Simulation summary

crystal  space group  case  functional  result  measured
cooperite (platinous sulfide)  -  Zr atom occupying a Pt lattice site (Zr_{Pt}), 1 in every 16 substituted  HSE06  calculated max. energy gap near EF 1.126 eV; calculated HOMO-LUMO gap 0.000 eV  undoped PtS (P42/mmc): optical gap 0.8 eV (298 K)
MgLa14Bi  P4/mmm  neutral La monovacancy (V_{La}) (site 4 of 5), 32 atoms per supercell, pure elements as reference  MACE-MPA-0 (machine-learned potential)  E_form 1.52 eV  -